Calculated properties

With SevenNet-0 (machine-learned potential), we obtain for Mg3CdCu4O8 (Amm2) a lowest optical-branch frequency at the BZ center (negative for an imaginary mode) of 59.90 cm-1.
Calculations on WMoSi4 (P2) with GGA-PBEsol yield a lowest optical-branch frequency at the BZ center (negative for an imaginary mode) of 127.1 cm-1.
Calculations on trigonal Mo2W2S5Se3 (P3m1, #156) (+3.6% biaxial strain in the (0001) plane) with r²SCAN+D3(BJ) yield a lowest optical-branch frequency at the BZ center (negative for an imaginary mode) of 17.12 cm-1.
Calculations on rhombohedral Al5P2As3 (R3m, #160) with GGA-PBE yield a lowest optical-branch frequency at the BZ center (negative for an imaginary mode) of 54.69 cm-1, an average electronic part of the relative permittivity of 8.938, a n_∞ (orientational average) of 2.990 and a birefringence n_∥ − n_⊥ relative to the optic axis of -0.005.
With MACE-MPA-0 (machine-learned potential), we obtain for Pb2NbSnO6 (P4/mmm) a lowest optical-branch frequency at the BZ center (negative for an imaginary mode) of -83.13 cm-1.
Calculations on hexagonal GaP (gallium phosphide) (P6_3mc, #186) (on the lattice of InP) with GGA-PBE yield a lowest optical-branch frequency at the BZ center (negative for an imaginary mode) of 80.32 cm-1.
Calculations on PbSnO3 (Amm2) (+1.5% biaxial strain in the (010) plane) with GGA-PBE yield a lowest optical-branch frequency at the BZ center (negative for an imaginary mode) of -66.32 cm-1.
Calculations on orthorhombic AlGaHf2 (Cmmm, #65) with PET-OMAD-S (machine-learned potential) yield a lowest optical-branch frequency at the BZ center (negative for an imaginary mode) of 55.04 cm-1.
Calculations on Ba2PbHfO6 (Fm-3m) (on the lattice of Ba2PbTiO6) with MACE-MPA-0 (machine-learned potential) yield a lowest optical-branch frequency at the BZ center (negative for an imaginary mode) of -105.0 cm-1.
With rigid-ion Morse (force field), we obtain for cubic SrTiO3 (Pm-3m) (-1.6% uniaxial strain along [111]) a lowest optical-branch frequency at the BZ center (negative for an imaginary mode) of 168.3 cm-1.
Calculations on wurtzite mercury telluride with Stillinger-Weber (force field) yield a lowest optical-branch frequency at the BZ center (negative for an imaginary mode) of 37.87 cm-1.
With MACE-MPA-0 (machine-learned potential), we obtain for a sheet of ZrSe2 (-2.4% uniaxial strain along a shortest lattice vector) a lowest optical-branch frequency at the BZ center (negative for an imaginary mode) of 122.6 cm-1.